First-principles data

Compound, System, Method, Remark, Result
RuAl(110) (clean surface), "surface Ru atom (bonded to 6 Al and 4 Ru, and to O and C of the adsorbate; 0.1 Å above the adsorbate-free surface's top heavy atom; one of 2 alike) beside reacted Cr(CO)6 (split into C5CrO5 (on Al and Ru) and CO (on Al and Ru)), surface concentration Γ = 1.00 nm⁻²", RPBE ΔSCF on r2SCAN+rVV10 geometries, "its lab check passed, but had no case like this; other products may be lower", core-level Ru 3d5/2 binding-energy shift (relative to the substrate's own line) 0.21 eV
(101)-oriented α-cristobalite SiO₂ with a single-silanol surface concentration of 4.9 × 10¹⁴ cm⁻², "Ru atom (in a molecule with no bond to the surface; bonded to 10 C) of intact adsorbed RuCp2, surface concentration Γ = 0.61 nm⁻²", r2SCAN ΔSCF on r2SCAN+rVV10 geometries, not checked against measurements; less sure for a transition metal in a compound, core-level Ru 3d5/2 binding-energy shift (relative to Ru bonded to 10 C in gaseous RuCp2) 0.18 eV; initial-state part of the Ru 3d5/2 shift (relative to Ru bonded to 10 C in gaseous RuCp2) 0.81 eV; final-state (screening) part of the Ru 3d5/2 shift (relative to Ru bonded to 10 C in gaseous RuCp2) -0.63 eV
pristine iridium (111) substrate, "Ru atom (in O3Ru; bonded to 3 O, and to Ir of the surface) of reacted RuO4 (split into O3Ru (on Ir) and O (on Ir)), surface concentration Γ = 0.98 nm⁻²", RPBE ΔSCF on r2SCAN+rVV10 geometries, not checked against measurements; other products may be lower; less sure for a transition metal in a compound, "core-level Ru 3d5/2 binding-energy shift (relative to Ru bonded to 4 O in gaseous RuO4, after adding the adsorbate-free surface's work function) -7.80 eV"
p(2×2) asymmetric-dimer reconstruction of clean Si(100), "Ru atom (bonded to 9 C, and to Si of the surface) of intact adsorbed RuCp2, surface concentration Γ = 0.85 nm⁻²", HSE06 ΔSCF on r2SCAN+rVV10 geometries, "not checked against measurements; partly dissociated, with a bond stretched by over 18%; less sure for a transition metal in a compound", core-level Ru 3d5/2 binding-energy shift (relative to Ru bonded to 10 C in gaseous RuCp2) 0.00 eV
bare Ru(0001), "Ru atom (in C10H9Ru; bonded to 8 C, and to 3 Ru of the surface) of reacted RuCp2 (split into C10H9Ru (on Ru) and H (on Ru)), coverage 0.99 per nm²", RPBE ΔSCF on r2SCAN+rVV10 geometries, not checked against measurements; other products may be lower; less sure for a transition metal in a compound, "core-level Ru 3d5/2 binding-energy shift (relative to Ru bonded to 10 C in gaseous RuCp2, after adding the adsorbate-free surface's work function) -0.72 eV"
TiN(100) (clean surface), "Ru atom (bonded to 7 C) of intact adsorbed tricarbonyl(2,3-dimethylbutadiene)ruthenium, surface concentration Γ = 0.86 nm⁻²", PBEsol ΔSCF on r2SCAN+rVV10 geometries, not checked against measurements; less sure for a transition metal in a compound, "core-level Ru 3d5/2 binding-energy shift (relative to Ru bonded to 7 C in gaseous Ru(dmbd)(CO)3, after adding the adsorbate-free surface's work function) -3.14 eV"
bare Cu(111), "Ru atom (in C5H5Ru; bonded to 5 C, and to 4 Cu of the surface) of the adsorbed product of the step RuCp2 → Ru(C5H5)* + C5H5*, coverage 1.14 per nm²", PBEsol ΔSCF on r2SCAN+rVV10 geometries, not checked against measurements; the product may have lower forms; less sure for a transition metal in a compound, "core-level Ru 3d5/2 binding-energy shift (relative to Ru bonded to 10 C in gaseous RuCp2, after adding the adsorbate-free surface's work function) -1.45 eV"
AlN(101̄0) (clean surface), "Ru atom (bonded to 5 C, and to 2 N and 2 Al of the surface) of intact adsorbed RuCp2, surface concentration Γ = 1.08 nm⁻²", PBEsol ΔSCF on r2SCAN+rVV10 geometries, "not checked against measurements; partly dissociated, with a bond stretched by over 18%; less sure for a transition metal in a compound", core-level Ru 3d5/2 binding-energy shift (relative to Ru bonded to 10 C in gaseous RuCp2) 0.25 eV